Computed values

With DFT (LDA), we obtain for WHfMoReSe8 (Pmm2, no. 25) (remark: doubtful: it includes the strain energy of another functional's geometry) an energy of mixing from WMo2ReSe8 and WHf2ReSe8 in the Pmm2 structure of 39.33 meV/atom.